compound; space group; functional; result
monoclinic potassium mercury iridium oxide K2Hg3IrO6; C2/m; r2SCAN; "avg. Bader vol. (K) 17.4 Å3; avg. Bader vol. (Hg) 22.4 Å3; avg. Bader vol. (Ir) 11.7 Å3; avg. Bader vol. (O) 12.5 Å3"
elpasolite Cs2LiYCl6; Fm-3m; r²SCAN+rVV10; "avg. Bader vol. (Cs) 36.2 Å3; avg. Bader vol. (Li) 3.7 Å3; avg. Bader vol. (Y) 13.6 Å3; avg. Bader vol. (Cl) 31.7 Å3"
orthorhombic intermetallic Y4Co3Zn; Pmm2; r2SCAN; "avg. Bader vol. (Y) 18.1 Å3; avg. Bader vol. (Co) 25.0 Å3; avg. Bader vol. (Zn) 25.7 Å3"
AgInBr4; P-42c; r²SCAN+rVV10; "avg. Bader vol. (Ag) 24.5 Å3; avg. Bader vol. (In) 19.2 Å3; avg. Bader vol. (Br) 38.6 Å3"
alpha-copper indium diselenide; -; r2SCAN; "avg. Bader vol. (Cu) 15.6 Å3; avg. Bader vol. (In) 21.3 Å3; avg. Bader vol. (Se) 30.7 Å3"
orthorhombic intermetallic Sr2Au5Al3; Ibam; r2SCAN; "avg. Bader vol. (Sr) 18.5 Å3; avg. Bader vol. (Au) 30.1 Å3; avg. Bader vol. (Al) 9.4 Å3"
trigonal intermetallic Cs3KNa2Bi2; P3m1; r²SCAN+rVV10; "avg. Bader vol. (Cs) 44.7 Å3; avg. Bader vol. (K) 27.5 Å3; avg. Bader vol. (Na) 15.0 Å3; avg. Bader vol. (Bi) 80.2 Å3"
monoclinic intermetallic HfRh2Pt8; C2/m; r2SCAN; "avg. Bader vol. (Hf) 10.9 Å3; avg. Bader vol. (Rh) 13.9 Å3; avg. Bader vol. (Pt) 16.3 Å3"
monoclinic SrFe(AsO4)2; C2/m; r²SCAN+U; "avg. Bader vol. (Sr) 17.7 Å3; avg. Bader vol. (Fe) 6.8 Å3; avg. Bader vol. (As) 7.8 Å3; avg. Bader vol. (O) 14.9 Å3"
triclinic ZnInGaTeS3; P1; r²SCAN+rVV10; "avg. Bader vol. (Zn) 14.2 Å3; avg. Bader vol. (In) 20.0 Å3; avg. Bader vol. (Ga) 13.7 Å3; avg. Bader vol. (Te) 37.8 Å3; avg. Bader vol. (S) 29.2 Å3"
tetragonal scandium cobalt rhodium carbide ScCo2RhC; P4/mmm; r2SCAN; "avg. Bader vol. (Sc) 9.9 Å3; avg. Bader vol. (Co) 12.4 Å3; avg. Bader vol. (Rh) 17.2 Å3; avg. Bader vol. (C) 8.3 Å3"
monoclinic intermetallic Cu6ZnAl2; C2/c; r2SCAN; "avg. Bader vol. (Cu) 14.1 Å3; avg. Bader vol. (Zn) 12.0 Å3; avg. Bader vol. (Al) 7.3 Å3"